Relaxed structures from a DFT study of N on O's site near the interface of amorphous HfO2 on amorphous In3GaZn2O8

They can include metastable forms and reference structures, such as a clean host or a free molecule. Learned potentials proposed many of the starting structures, and made any amorphous part.

A periodic cell (Ga20Hf80In60NO319Zn40, charge -1), relaxed in HSE06:
520
Lattice="11 11 0 -11 11 0 0 0 26.6804" pbc="T T T"
O 4.328 5.797 0.327
In 1.718 9.252 0.254
O 4.336 16.779 0.324
In 1.714 20.243 0.269
O -5.961 11.034 0.544
O 5.051 11.031 0.522
O -7.528 8.286 0.726
O 3.473 8.297 0.719
Ga 0.836 15.079 0.745
Ga 0.826 4.079 0.768
O -0.493 5.401 0.924
In -1.357 12.828 0.948
O -0.488 16.398 0.916
In -1.368 1.826 0.965
O 0.404 7.793 1.113
Zn -5.941 12.889 1.122
Zn 5.081 12.889 1.104
O 0.4 18.79 1.123
O -3.969 5.306 1.436
Zn -4.101 7.398 1.428
Zn 6.899 7.397 1.418
O -3.966 16.314 1.424
O -3.572 9.676 1.472
O 7.427 9.677 1.473
O -2.149 7.357 1.565
O -2.147 18.356 1.565
In -1.389 9.4 1.788
In -1.394 20.395 1.798
O 0.602 2.592 1.927
O 0.701 10.226 1.885
In 1.913 11.952 1.921
O 0.605 13.594 1.904
O 0.695 21.213 1.906
O 1.937 5.069 1.979
In -6.153 9.523 1.968
In 4.859 9.522 1.952
In -9.101 11.942 1.952
O 1.942 16.064 1.967
In 3.662 6.535 2.114
In 3.662 17.525 2.108
Zn -3.782 11.419 2.306
Zn 7.217 11.414 2.319
In -2.102 5.272 2.363
Ga 0.73 6.469 2.4
O 3.57 13.163 2.431
Zn -5.062 15.134 2.428
In -2.103 16.276 2.352
Ga 0.731 17.458 2.399
O -1.759 11.415 2.472
O 9.233 11.41 2.492
O -7.442 13.152 2.456
O -4.55 13.289 2.518
O 6.449 13.287 2.529
Zn 5.948 15.133 2.465
O -1.824 3.21 2.782
O -5.624 7.629 2.763
O 5.382 7.631 2.761
O -1.821 14.215 2.764
O -7.891 10.409 2.938
O 3.118 10.421 2.909
Zn 3.03 3.828 3.285
O 2.115 7.373 3.257
Zn 3.029 14.822 3.28
O 2.114 18.359 3.264
O 4.615 5.04 3.438
O 4.608 16.043 3.45
O -5.234 10.709 3.554
O 5.77 10.702 3.553
O -0.511 5.992 3.656
In 1.527 9.267 3.675
O -0.508 16.975 3.656
In 1.519 20.248 3.695
Zn 4.216 11.848 3.841
O -0.749 9.105 3.874
Zn -6.795 11.843 3.872
O -0.757 20.094 3.891
In 0.018 3.342 4.018
Zn 7.773 13.446 3.996
Zn -3.227 13.456 3.974
In 0.013 14.353 3.996
O -3.112 5.625 4.247
O -3.106 16.62 4.246
O 0.663 1.263 4.312
O 0.67 12.284 4.296
In -1.056 11.125 4.51
In 9.929 11.115 4.532
In -5.241 6.584 4.674
In 5.769 6.57 4.673
In -1.773 7.396 4.673
In -1.772 18.382 4.686
O 1.861 3.994 4.775
O 1.855 14.999 4.767
O -3.73 8.103 4.857
O 7.273 8.096 4.868
O -2.991 11.681 4.926
O 7.997 11.677 4.963
In -4.378 9.939 5.325
In 6.625 9.933 5.331
O -7.52 12.31 5.541
O 3.473 12.316 5.502
O -1.196 3.678 5.637
O -1.199 14.652 5.628
O 3.828 6.893 5.653
O -9.169 9.305 5.742
O 1.845 9.307 5.718
O -3.936 14.093 5.696
O 7.067 14.098 5.707
O 3.816 17.909 5.674
Ga -2.911 4.659 5.866
Ga -2.91 15.65 5.864
In 1.534 12.097 6.242
In 2.61 16.253 6.243
In 2.626 5.239 6.258
O -6.264 9.705 6.327
O 4.728 9.704 6.304
In -9.471 12.048 6.254
O -4.68 5.534 6.37
O -4.66 16.519 6.378
O -1.097 7.907 6.55
Ga -7.66 8.474 6.518
Ga 3.343 8.459 6.485
O -0.344 11.007 6.507
O 10.628 10.99 6.529
O -1.099 18.879 6.57
Ga 4.256 11.396 6.909
In -3.359 12.412 6.934
Zn -5.475 14.576 6.939
Zn 5.516 14.602 6.91
Zn 0.332 9.14 6.968
Ga -6.73 11.398 6.956
In 7.609 12.409 6.983
Zn 0.306 20.137 6.985
O 7.412 10.339 7.226
O -3.548 10.353 7.194
O -5.405 12.555 7.428
O 5.555 12.567 7.41
O -2.176 5.301 7.454
O 1.034 5.477 7.503
O 3.844 15.272 7.53
O -2.152 16.27 7.451
O 1.019 16.485 7.499
O 3.886 4.31 7.554
In -0.422 3.95 7.665
In -0.418 14.939 7.653
O 0.836 2.206 7.891
Ga -1.84 7.032 7.948
O -8.274 11.224 7.91
O 2.742 11.269 7.913
O 0.871 13.233 7.909
Ga -1.829 17.992 7.97
O -1.918 2.296 8.063
O -1.901 13.278 8.06
Zn -4.627 6.068 8.198
O 2.814 8.089 8.204
Zn -4.66 17.025 8.208
O 2.807 19.091 8.24
In -0.661 11.546 8.545
In 10.291 11.554 8.569
O -3.446 7.559 8.749
O 0.511 9.746 8.839
O 6.345 15.098 8.816
O -3.437 18.488 8.768
O -4.634 15.047 8.868
O 0.464 20.74 8.861
Zn 1.513 6.694 9
Zn 1.489 17.693 8.996
In 7.035 9.574 9.102
In -3.944 9.655 9.09
O -0.575 6.992 9.283
Zn -8.891 12.892 9.323
Zn 2.194 12.885 9.331
O -0.572 17.988 9.329
Zn 5.429 12.271 9.429
In -8.379 9.749 9.548
In 2.644 9.719 9.538
Zn -5.531 12.293 9.473
In 4.313 4.412 9.645
O 5.03 10.343 9.586
O -5.943 10.354 9.571
In 4.333 15.468 9.588
O -1.916 10.009 9.695
O 9.027 10.008 9.743
O 7.3 12.268 9.712
In -2.975 3.36 9.751
O -0.971 4.218 9.787
O -3.65 12.207 9.763
O -7.042 13.376 9.786
In -2.954 14.276 9.75
O -1.02 15.234 9.804
O -5.698 6.435 9.87
O 5.312 6.371 9.878
O 4.03 13.447 9.902
Ga -0.454 8.774 10.244
O 2.673 5.671 10.278
O 2.686 16.664 10.264
Ga -0.496 19.779 10.251
O -0.6 1.177 10.519
O -0.519 12.193 10.482
O 1.332 8.03 10.684
O -8.728 11.417 10.726
O 2.379 11.413 10.727
O 1.366 19.056 10.712
Ga -1.185 5.891 10.779
Ga -1.214 16.866 10.84
In -3.969 7.089 11.038
O 1.62 2.951 11.144
In -3.997 17.98 11.084
O -2.983 5.28 11.168
O 6.657 9.028 11.174
O -4.268 9.137 11.215
In -2.373 11.49 11.239
In 8.498 11.574 11.245
O 1.718 13.967 11.152
In 3.798 18.195 11.162
In 3.862 7.076 11.274
O -1.803 7.656 11.324
O -1.871 18.599 11.336
O -2.991 16.17 11.434
In -0.312 14.016 11.541
In -0.398 3.014 11.582
O 3.587 9.07 11.552
O -7.373 9.167 11.559
Ga 5.169 10.077 11.557
Ga -5.787 10.163 11.58
O -2.494 2.703 11.77
Zn -10.27 11.36 11.85
Zn 0.827 11.365 11.835
O -2.402 13.664 11.795
In -7.49 12.907 11.854
In 3.593 12.914 11.934
O -6.959 15.005 11.936
In 2.066 4.742 12.121
O -0.139 9.681 12.056
O -5.557 11.987 12.076
O 4.107 15.099 12.113
In 2.087 15.769 12.128
O -0.22 20.646 12.069
O -0.109 5.211 12.166
O 5.439 11.849 12.218
O -0.076 16.196 12.152
O 5.487 6.659 12.601
O -5.566 6.842 12.583
In 1.361 8.317 12.764
In 1.322 19.303 12.79
Zn -2.949 4.219 12.898
O 8.072 10.702 13.031
Ga -3.052 14.959 12.978
In -1.823 8.785 13.087
O -2.666 10.744 13.091
O -0.116 12.529 13.101
O 2.642 17.599 13.149
In -1.883 19.782 13.076
O -0.182 1.498 13.156
O 2.588 6.575 13.192
Zn -5.806 15.778 13.225
Ga 5.004 16.179 13.285
O -8.394 12.014 13.539
O 2.623 11.995 13.555
O 5.212 9.824 13.665
O -5.712 10.12 13.671
O -0.268 7.484 13.848
N -4.555 14.326 13.837
O 6.4 15.14 13.802
O -0.299 18.43 13.823
O 1.249 14.91 13.937
O 1.253 3.916 13.961
Zn 5.856 7.982 13.985
Zn -5.076 8.288 13.966
O -3.261 7.755 14.069
Hf -4.713 11.96 14.124
O 7.737 7.809 14.151
Hf 6.36 11.391 14.208
Zn 3.384 10.35 14.322
Zn -7.576 10.403 14.335
O -1.875 15.552 14.303
Hf -0.046 16.516 14.343
O -1.796 4.611 14.406
Hf -0.011 5.577 14.364
Zn -1.299 11.688 14.509
O -8.753 8.786 14.617
Hf 1.191 2.012 14.694
O 2.238 8.762 14.656
Zn 9.772 11.735 14.692
Hf 1.149 12.996 14.695
O 4.351 5.267 15.048
O 4.329 16.34 15.02
O 5.225 12.931 15.078
Hf 3.169 6.923 15.304
O -3.031 11.816 15.282
O -6.082 12.899 15.252
Hf 3.141 18.034 15.339
O -10.525 10.939 15.395
O 0.419 10.956 15.358
O 8.064 11.442 15.402
Zn -2.723 6.731 15.549
O -0.582 2.446 15.64
O -6.113 8.076 15.627
O -0.593 13.501 15.6
Zn -2.724 17.723 15.57
O 4.879 7.974 15.674
O 1.491 5.913 15.827
Hf -5.299 14.886 15.796
Hf 5.828 14.906 15.759
O 1.466 16.933 15.769
O -0.991 5.965 16.241
O 5.832 10.762 16.172
O 2.449 13.386 16.218
O -1.035 16.882 16.184
O -7.881 10.65 16.301
O 3.088 10.746 16.269
O -5.051 10.868 16.313
O -8.635 13.293 16.31
O -4.043 16.418 16.336
Hf -1.737 3.884 16.426
O -4.046 5.464 16.376
O 7.488 13.822 16.383
Hf -1.837 14.829 16.448
Hf 1.353 9.732 16.62
O -3.655 13.86 16.633
Hf -9.648 9.737 16.691
Hf 4.333 12.225 16.822
O -3.38 7.966 17.041
Hf -6.711 12.119 17.002
O 7.625 7.925 17.077
Hf 5.796 8.937 17.192
Hf -5.197 8.991 17.191
O 2.451 18.83 17.238
O 2.479 7.833 17.281
Hf -3.309 11.931 17.277
Hf 7.784 11.936 17.32
O 4.656 14.4 17.321
O -0.218 8.313 17.362
O -6.447 14.373 17.42
O -0.242 19.261 17.37
O 0.141 4.121 17.601
Hf 0.647 6.439 17.64
O -1.611 10.713 17.622
O 0.132 15.135 17.58
Hf 0.621 17.387 17.594
O 9.465 10.693 17.686
Hf 2.034 3.32 17.942
Hf 2.014 14.331 17.892
O -1.758 2.091 18.247
O -2.373 4.674 18.21
O -1.723 13.123 18.192
O -2.348 15.71 18.222
Hf -3.928 6.043 18.332
Hf -1.984 8.833 18.328
O 5.938 12.282 18.309
Hf -3.929 17.029 18.314
O -5.71 7.438 18.418
O 5.285 7.396 18.418
O 1.26 10.69 18.424
O -5.076 12.272 18.446
Hf -1.973 19.815 18.352
O 4.479 9.902 18.517
O -6.541 9.959 18.534
O 7.207 10.031 18.511
O -9.729 10.681 18.491
O -3.807 9.994 18.59
O 2.164 5.215 18.727
O 3.363 12.904 18.662
O 2.168 16.21 18.682
O -7.672 12.883 18.769
O 0.904 13.149 19.105
Hf -0.523 0.586 19.239
O 0.876 2.159 19.159
Hf -0.532 11.593 19.167
Hf 3.58 8.15 19.344
O -5.028 15.834 19.315
O 5.96 15.829 19.298
Hf -0.953 3.698 19.427
Hf -7.369 8.181 19.417
Hf 5.235 14.008 19.427
Hf -0.947 14.696 19.417
O -0.329 5.894 19.505
O -2.662 7.207 19.486
Hf -5.772 14.026 19.476
O -0.31 16.912 19.499
O -2.68 18.197 19.501
O 1.469 7.74 19.742
O 1.527 18.761 19.782
O -0.997 9.529 19.969
Hf 5.885 10.698 20.024
O -0.991 20.483 20.01
Hf -5.114 10.724 20.062
Hf 2.485 11.687 20.056
Hf -8.527 11.696 20.164
O 6.815 13.464 20.504
Hf 1.508 5.806 20.637
O -4.189 13.497 20.564
Hf 1.531 16.809 20.614
O 3.635 17.561 20.64
O -1.197 1.967 20.711
O -2.3 4.521 20.724
O 3.601 6.603 20.666
O 2.701 9.726 20.712
O 4.508 12.044 20.71
O -1.167 12.956 20.67
O -2.271 15.509 20.74
O -8.297 9.743 20.791
O -6.503 12.051 20.795
O -5.958 9.035 20.912
O 5.065 9.049 20.905
O -10.397 11.206 21.03
O 0.629 11.209 20.964
O 0.498 15.006 21.011
O 0.459 4.019 21.053
Hf -1.71 6.359 21.125
O 4.295 14.697 21.138
Hf -1.705 17.359 21.121
Hf 0.689 9.103 21.17
O -6.735 14.716 21.165
Hf 0.694 20.088 21.208
O 7.321 10.647 21.374
O -3.717 10.669 21.444
O 2.3 12.927 21.698
O -8.728 12.95 21.773
O 0.088 7.005 21.881
O 0.1 17.992 21.883
Hf 0.318 13.159 22.045
Hf -3.513 14.535 22.031
Hf 7.49 14.495 21.991
Hf 0.279 2.177 22.096
O -2.97 7.618 22.098
O -2.947 18.622 22.11
Hf 4.37 5.519 22.229
Hf 4.389 16.498 22.217
O -4.594 5.214 22.387
O -4.61 16.246 22.392
O 2.242 5.655 22.54
O 2.257 16.651 22.521
Hf -7.112 9.156 22.62
Hf 3.891 9.152 22.574
Hf 4.151 13.152 22.632
Hf -2.801 9.529 22.676
Hf 8.206 9.539 22.665
Hf -6.854 13.172 22.676
O 1.948 8.586 22.806
O -0.785 9.424 22.784
O 1.954 19.571 22.847
O -0.78 20.411 22.814
O -2.147 5.368 23.077
O 4.207 11.043 23.111
O -2.166 16.356 23.082
O -6.813 11.049 23.153
O -2.096 2.626 23.278
O -6.213 7.381 23.275
O 4.776 7.394 23.277
O -4.816 13.392 23.294
O 6.195 13.365 23.251
O -2.107 13.617 23.285
O 4.028 4.079 23.65
O 4.034 15.055 23.625
O 0.584 0.696 23.738
O 0.596 11.688 23.703
O 0.417 3.27 23.838
Hf -3.735 6.585 23.798
Hf 1.342 6.893 23.818
O 0.42 14.257 23.797
Hf -3.738 17.605 23.804
Hf 1.347 17.866 23.817
O -3.716 8.642 24.276
O 7.272 8.665 24.265
O -2.388 10.911 24.26
O 8.616 10.926 24.251
O 3.206 12.834 24.544
Hf -1.281 15.215 24.545
Hf -1.289 4.235 24.56
O -7.788 12.849 24.592
Hf -0.484 10.263 24.676
Hf -3.463 12.708 24.676
Hf 7.535 12.713 24.671
Hf -0.492 21.26 24.7
O 3.733 9.222 24.848
O -0.068 5.932 24.908
O -7.255 9.212 24.866
O 6.137 11.208 24.936
O -0.07 16.916 24.904
O -5.242 5.81 25.003
O 5.757 5.829 25.009
O 2.8 6.332 25.048
O -4.865 11.201 24.954
O 2.81 17.312 25.041
O 0.591 8.528 25.235
Hf 1.17 12.915 25.238
Hf 1.162 1.917 25.271
Hf -6.875 11.132 25.283
Hf 4.129 11.132 25.255
O 0.582 19.512 25.251
O -2.972 3.519 25.477
O -2.58 6.243 25.483
O -2.963 14.517 25.485
O -2.586 17.273 25.483
Hf 3.839 4.357 25.615
Hf -6.509 7.401 25.594
Hf 4.483 7.414 25.588
Hf 3.854 15.345 25.593
Hf -3.698 9.901 26.08
Hf 7.293 9.911 26.08
O -0.155 0.583 26.207
O -0.417 3.134 26.224
O -1.696 9.158 26.217
O -0.148 11.586 26.176
O -0.402 14.132 26.2
O -1.705 20.163 26.221
O 2.152 3.531 26.288
Zn -4.243 4.695 26.313
O 2.163 14.524 26.264
Zn -4.243 15.699 26.3
Hf -0.975 7.121 26.365
O -5.745 14.217 26.437
O 5.267 14.192 26.396
Hf -0.972 18.121 26.36
O -8.626 11.299 26.52
O 2.382 11.312 26.499
O -4.956 8.312 26.562
O 6.038 8.323 26.562
O -3.043 11.974 26.631
O 7.95 11.977 26.63
